Simulation summary

Within HSE06 hybrid DFT, Zn migration by the interstitial mechanism in In2O3 (space group Ia-3) (bixbyite, charge +2) is found to have a migration barrier (in all three dimensions) of 0.42 eV.
Sn migration by the interstitial mechanism in Si (diamond-cubic, charge +2) was studied in CCSD(T) embedded in RPA+ (remark: In earlier runs, with structures that HSE06 relaxed itself, its barrier was 1.37 eV, so r2SCAN's may not suit this or the later methods; The program warned of gap_may_close), where its migration barrier (in all three dimensions) equals 1.13 eV.
W_i diffusion in indium(III) phosphide (InP) (space group F-43m) (zinc-blende, 1+ charge state, unpaired electrons: 1) was studied in r2SCAN meta-GGA (remark: The search reached its limit of time before it had tried every likely hop, so a lower path is likelier than usual; If the spin changes on the way, to 3 unpaired electrons, the barrier in r2SCAN could be as low as 0.95 eV; If the spin changes on the way, to 3 unpaired electrons, the barrier in HSE06 could be as low as 0.78 eV), where its migration barrier (in all three dimensions) equals 1.17 eV.
Within r2SCAN meta-GGA, V_Si-mediated Ge_Si diffusion in silicon carbide (SiC) (4H, neutral charge state, unpaired electrons: 2) (remark: this method missed its lab check) is found to have a migration barrier (at least along [2 1 0]) of 4.68 eV.
Within r2SCAN meta-GGA, O_i diffusion in aluminum nitride (AlN) (wurtzite, neutral charge state) (remark: this method missed its lab check) is found to have a migration barrier (in all three dimensions) of 1.76 eV.
Co_i diffusion in calcium fluoride (CaF2) (fluorite-type, 1+ charge state, unpaired electrons: 2) was studied in RPA+ on HSE06's orbitals (remark: r2SCAN's value in the smaller cell, where this and the later corrections are taken, differs from the larger cell's by 0.27 eV; this method missed its lab check), where its migration barrier (in all three dimensions) equals 1.86 eV.
Be migration by the interstitial mechanism in BAs (zinc-blende, charge +2) was studied in HSE06 hybrid DFT (remark: this method missed its lab check), where its migration barrier (in all three dimensions) equals 1.28 eV.
Within HSE06 hybrid DFT, Ni_i diffusion in boron nitride (BN) (zinc-blende, 2+ charge state, unpaired electrons: 2) (remark: In earlier runs, with structures that HSE06 relaxed itself, its barrier was 1.55 eV, so r2SCAN's may not suit this or the later methods; this method missed its lab check) is found to have a migration barrier (in all three dimensions) of 1.39 eV.